DFT results

* SiO2-covered Si3N4, N atom (bonded to 3 Si at 1.75 to 1.76 Å; 4.8 Å from the defect's centre; 5.0 Å into the amorphous Si3N4 from the other interface) at an N vacancy (charge -3; 6.2 Å into the amorphous Si3N4 from the interface) in a stack: r2SCAN ΔSCF on HSE06 geometries (remark: atoms' shifts narrowly missed their lab check; one small model of the interface; not converged with the cell's size) core-level shift (CLS) of N 1s from its mean binding energy inside the pristine (defect-free) amorphous Si3N4 -1.09 eV
* C1 Si1 in F-43m, no. 216, cleavage on the (100) plane, fracture surfaces ending in Si and C layers respectively, originally 1.09 Å apart: r2SCAN decohesion energy without relaxation at a separation of 0.15 Å beyond the equilibrium interplanar spacing 0.324 J/m^2, decohesion energy without relaxation at a separation of 0.3 Å beyond the equilibrium interplanar spacing 1.197 J/m^2, decohesion energy without relaxation at a separation of 0.45 Å beyond the equilibrium interplanar spacing 2.439 J/m^2, decohesion energy without relaxation at a separation of 0.54 Å beyond the equilibrium interplanar spacing 3.240 J/m^2, decohesion energy without relaxation at a separation of 0.6 Å beyond the equilibrium interplanar spacing 3.779 J/m^2, decohesion energy without relaxation at a separation of 0.8 Å beyond the equilibrium interplanar spacing 5.502 J/m^2
* polar orthorhombic HfO2 in Pca2_1, no. 29, complex formed by a substitutional Zr impurity at the Hf site and an O-site vacancy (Zr_Hf–V_O), charge -1, spin 1/2, on the O site with 4 Hf at a mean 2.18 Å, about C1 symmetry, nucleus: Hf with 7 O at 2.04 to 2.22 Å, 3.93 Å from the atom with the most spin: HSE06 (remark: hardly checked against measurements for such a metal; the electron may be partly the host's own; the orbital term is left out, and may be large; the isotropic part lacks core polarization) ¹⁷⁷Hf Fermi contact hyperfine interaction 8.69 MHz, dipolar ¹⁷⁷Hf hyperfine coupling constant T (A∥ = a_iso + 2T) 0.41 MHz
* Ge(100)-(2×1), with one Br on each dimer atom, etch step (*Ge)2GeBr2 + H2O(g) → (*Ge)GeBr2(OH) + *GeH (H2O breaking the Ge-Ge back bond; once the site has reacted with 1 Br2), 1.28 nm² cell: rev-vdW-DF2//r2SCAN+rVV10 (remark: not checked against measurements; includes the strain of a crowded layer; one ligand starts as a bridge to another atom) energy of adsorption before reaction (negative = favourable) -0.28 eV